r²SCAN gives Ti8C3N (space group P63mc) a bulk modulus of 164 GPa. r2SCANh predicts that LuGa7Al8As8P8 (space group P1) has a calculated band gap of 2.3 eV. an optimally tuned hybrid (PBE-based) predicts that CaGeSe2 (space group Pm) has a tuned share of exact exchange at short range of 25.5 % and a spread of the Wannier function that it's tuned on of 4.39 Å². r2SCANh gives Mg7Zn16SnS24 (space group Pm) a volume of 21 Å³ per atom. r2SCAN, without spin-orbit coupling, over all directions predicts that Ba2ZnO3 (space group C2/c) has an electron effective mass of 0.39 electron masses. the RPA on formation and cohesion (on r2SCAN's orbitals) predicts that YInSe3 (space group R3m) has a formation energy by the RPA of -1.39 eV per atom and a cohesive energy by the RPA of 4.16 eV per atom. r²SCAN predicts that the A15 Zr3Au(221) surface (space group Pm-3n) has a surface energy of 1.9 J/m². r²SCAN predicts that the Sr8Pd23PtO32(100) surface (space group I-4m2) has a surface energy of 1.9 J/m². r²SCAN gives Ru5Ir7 (space group Cm) a density of 18.42 g/cm³, an energy above competing phases of 21 meV/atom, a cohesive energy of 6.78 eV/atom and a states at Fermi level of 0.93 per eV per atom. r²SCAN predicts that SrCaAg (space group C2/m) has a volume of 35 Å³ per atom. r²SCAN predicts that a neutral Sn monovacancy (V_Sn) in La3PtSn (space group Pnma) has a change of the net moment by a vacancy of 0.00 μB. r²SCAN predicts that Mn2Co3Si (space group P-3m1) (remark: 46% if the elements aren't told apart) has a share of the equilibrium shape on its main form of face of 29 %.